DFT results

| crystal | case | functional | remark | result |
|---|---|---|---|---|
| pristine (110) facet of rutile-type TiO2 | C atom (in C6H14N; bonded to 3 H and C; one of 4 alike) of the adsorbed product of the step SiH3(NiPr2) → SiH3* + NiPr2*, coverage 0.87 per nm² | PBEsol ΔSCF on r2SCAN+rVV10 geometries | its lab check passed, but had no case like this; the product may have lower forms | C 1s binding energy (referenced to the vacuum level of the adsorbate-free surface, calibrated to one measured line) 289.92 eV |
| pristine monoclinic HfO2(001) | C atom (bonded to 2 H, C and Ga; one of 2 alike) of intact adsorbed GaEt3, coverage 0.95 per nm² | PBEsol ΔSCF on r2SCAN+rVV10 geometries | its lab check passed, but had no case like this; the surface is metastable, as it has a lower form | C 1s binding energy (referenced to the vacuum level of the adsorbate-free surface, calibrated to one measured line) 288.98 eV |
| pristine C54 TiSi2(001) | C atom (bonded to 2 H, N and C; one of 4 alike) of intact adsorbed Hf(NEtMe)4, coverage 0.64 per nm² | RPBE ΔSCF on r2SCAN+rVV10 geometries | its lab check passed, but had no case like this; the thin slab distorts; the surface is metastable, as it has a lower form; the hole is probably overscreened in this small cell; a charge-transfer final state, so the main line may lie higher | E_B(C 1s) (E_F = 0, calibrated to one experimental line) 286.60 eV |
| α-cristobalite SiO2(101) with 4.9 single silanols per nm² | C atom (in CH3AlClO3; bonded to 2 H, O and Al) of the adsorbed product of the step O-AlMeCl* + O3 → O-AlCl(CH2-OOOH)* (earlier: AlMe2Cl monomer binds at O-H and loses Me as CH4), coverage 0.61 per nm² | HSE06 ΔSCF on r2SCAN+rVV10 geometries | its lab check passed, but had no case like this; the product may have lower forms | C 1s binding energy (referenced to the vacuum level of the adsorbate-free surface, calibrated to one measured line) 291.13 eV |
| (2×1)-reconstructed Si(100) surface with each dimer atom capped by one Cl | C atom (in CH3Zn; bonded to 3 H and Zn) of reacted ZnMe2 (split into CH3ClZn (with Cl from the slab, with no bond to the surface) and CH3 (on Si)), coverage 0.85 per nm² | r2SCAN ΔSCF on r2SCAN+rVV10 geometries | its lab check passed, but had no case like this; other products may be lower | C 1s binding energy (referenced to the vacuum level of the adsorbate-free surface, calibrated to one measured line) 289.16 eV |
| dimer-reconstructed Si0.5Ge0.5(100) bearing OH on Si and H on Ge in all dimers, in an alternating left-right pattern along the row | C atom (in C2H6Al; bonded to 3 H and Al; one of 2 alike) of the adsorbed product of the step O-H* + AlMe3 → O-AlMe2* + CH4, coverage 0.82 per nm² | HSE06 ΔSCF on r2SCAN+rVV10 geometries | its lab check passed, but had no case like this; one random arrangement of the alloy; the product may have lower forms | C 1s binding energy (referenced to the vacuum level of the adsorbate-free surface, calibrated to one measured line) 288.65 eV |
| clean (0001) surface of cobalt | C atom (bonded to 4 C) of intact adsorbed tBuCOOH, coverage 1.19 per nm² | RPBE ΔSCF on r2SCAN+rVV10 geometries | its lab check passed, but had no case like this; the hole is probably overscreened in this small cell; a charge-transfer final state, so the main line may lie higher | E_B(C 1s) (E_F = 0, calibrated to one experimental line) 286.14 eV |
| In0.5Ga0.5As(110) (clean surface) | C atom (bonded to H and 2 C; one of 5 alike) of intact adsorbed aniline, coverage 0.69 per nm² | PBEsol ΔSCF on r2SCAN+rVV10 geometries | its lab check passed, but had no case like this; the alloy is an ordered stand-in | C 1s binding energy (referenced to the vacuum level of the adsorbate-free surface, calibrated to one measured line) 289.70 eV |